DFT results

crystal  space group  functional  remark  result
cubic Cs2AgFeF6  Fm-3m, No. 225  r2SCAN+U  -  largest atomic moment 4.08 μB; magnetisation 0.00 T; lead of parallel spins over the best other order -5 meV per magnetic atom
Cs4Na12Ba  P-6m2  r²SCAN  -  largest atomic moment 0.24 μB; magnetisation 0.02 T; size of the spin polarisation at Fermi level 0.0 %
monoclinic Na2CrCl4  C2/m, No. 12  r2SCAN+rVV10  -  largest atomic moment 3.43 μB; magnetisation 0.00 T; lead of parallel spins over the best other order -8 meV per magnetic atom
monoclinic Na11Mn8(PO4)P8  P2, No. 3  r²SCAN  -  largest atomic moment 3.75 μB; magnetisation 0.00 T
hexagonal EuCo2Al9  P6/mmm, No. 191  PBE  -  largest atomic moment 6.86 μB; magnetisation 0.39 T; size of the spin polarisation at Fermi level 30 %; lead of parallel spins over the best other order 0.0 meV per magnetic atom
rhombohedral Cs4CdNi3F12  R-3m, No. 166  PBE  -  largest atomic moment 1.64 μB; magnetisation 0.00 T; lead of parallel spins over the best other order -3 meV per magnetic atom
monoclinic SrBiCo2O6  C2, No. 5  r²SCAN  -  largest atomic moment 2.57 μB; magnetisation 0.00 T; lead of parallel spins over the best other order -5 meV per magnetic atom
HfFe  Pm-3m  r²SCAN  -  largest atomic moment 0.92 μB; magnetisation 0.00 T; size of the spin polarisation at Fermi level 0.0 %; lead of parallel spins over the best other order -14 meV per magnetic atom
monoclinic V2O2F  C2/m, No. 12  r2SCAN+rVV10  -  largest atomic moment 1.69 μB; magnetisation 0.00 T; size of the spin polarisation at Fermi level 0.0 %; lead of parallel spins over the best other order -136.4 meV per magnetic atom
cubic FeCo3  Pm-3m, No. 221  PBE  -  largest atomic moment 2.62 μB; magnetisation 1.94 T; size of the spin polarisation at Fermi level 67 %; lead of parallel spins over the best other order 111 meV per magnetic atom
monoclinic VMnP8  C2, No. 5  r2SCAN+rVV10  -  largest atomic moment 0.72 μB; magnetisation 0.03 T; size of the spin polarisation at Fermi level 48 %; lead of parallel spins over the best other order -10.3 meV per magnetic atom
hexagonal La3Pd3GaP2  P63/mmc, No. 194  r²SCAN  -  largest atomic moment 0.07 μB; magnetisation 0.03 T; size of the spin polarisation at Fermi level 33 %; lead of parallel spins over the best other order 5 meV per magnetic atom
tetragonal Sr2GaOsO6  I4/m, No. 87  r²SCAN  -  largest atomic moment 1.33 μB; magnetisation 0.00 T; lead of parallel spins over the best other order -56 meV per magnetic atom
orthorhombic NiFeSe2  Pmma, No. 51  r2SCAN+rVV10  -  largest atomic moment 3.25 μB; magnetisation 0.00 T; lead of parallel spins over the best other order -25.9 meV per magnetic atom
rhombohedral Y2Fe3Rh  R-3m, No. 166  r²SCAN  -  largest atomic moment 2.84 μB; magnetisation 0.76 T; size of the spin polarisation at Fermi level 46 %; lead of parallel spins over the best other order 91.8 meV per magnetic atom
Co3FeS4  P-42m  r²SCAN  the magnetic order is undecided  largest atomic moment 2.83 μB; magnetisation 0.00 T; size of the spin polarisation at Fermi level 0.0 %
L21 Co2TaGa  -  r²SCAN  -  largest atomic moment 1.16 μB; magnetisation 0.45 T; size of the spin polarisation at Fermi level 100 %; lead of parallel spins over the best other order 130 meV per magnetic atom
Ca4CoO5  R3m  r2SCAN+U+rVV10  the magnetic order is undecided  largest atomic moment 2.60 μB; magnetisation 0.00 T
monoclinic Sr2FeOsO6  P21/c, No. 14  r²SCAN  -  largest atomic moment 3.80 μB; magnetisation 0.00 T; lead of parallel spins over the best other order -158 meV per magnetic atom
trigonal EuPO3  P312, No. 149  r2SCAN+rVV10  -  largest atomic moment 6.78 μB; magnetisation 1.05 T; lead of parallel spins over the best other order 2 meV per magnetic atom
Y2Mn3Co14  R-3m  r²SCAN  -  largest atomic moment 3.08 μB; magnetisation 1.52 T; size of the spin polarisation at Fermi level 55 %; lead of parallel spins over the best other order 81 meV per magnetic atom
ZrCo5  F-43m  r²SCAN  -  largest atomic moment 1.92 μB; magnetisation 1.18 T; size of the spin polarisation at Fermi level 56 %; lead of parallel spins over the best other order 109 meV per magnetic atom
rhombohedral Fe4Co3Ni  R-3m, No. 166  r²SCAN  -  largest atomic moment 2.95 μB; magnetisation 2.22 T; size of the spin polarisation at Fermi level 55 %; lead of parallel spins over the best other order 184 meV per magnetic atom
tetragonal Rb4Ag2Ti3F20  I-4m2, No. 119  r2SCAN+U  -  largest atomic moment 0.36 μB; magnetisation 0.00 T; lead of parallel spins over the best other order -40 meV per magnetic atom